Computed values

Mn6Zn2CN [#225] was studied in vdW-DF-C09, where its density of electronic states g(E) within roughly 0.4 eV on either side of the Fermi level equals 0.981 states/eV per atom, its spin polarization near the Fermi level equals -18.45 % and its highest spin moment of any atom equals 2.587 μ_B.
Sr2MnO3 [Immm] was studied in optPBE-vdW, where its magnetic moment per atom equals 0.57 μ_B/atom.
BaCu3O4 [#65] (+1.5% strain applied along the [001] axis) was studied in CHGNet 0.3.0 (machine-learned potential), where its E_strained − E_unstrained equals 0.472 meV/atom and its tension-positive uniaxial stress equals 0.460 GPa.
Ti3Nb [Amm2] was studied in r²SCAN, where its formation enthalpy equals 0.06 eV per atom.
Within r²SCAN, half-Heusler LiAlSn is found to have a formation enthalpy of -0.25 eV per atom.
Within GGA-PBEsol, K3ScNb2O8 [P-3m1] is found to have a formation enthalpy of -2.63 eV per atom.
Within r²SCAN, ScIn2AlN4 [#65] (P = 1.5 GPa) is found to have a frequency of the lowest Γ-point optical mode (negative values denote imaginary frequencies) of 93.00 1/cm.
Within HSE06, Ba4N2FI [R-3m] (on the lattice of Ba4N2FBr) is found to have a calculated minimum direct band gap of 1.814 eV.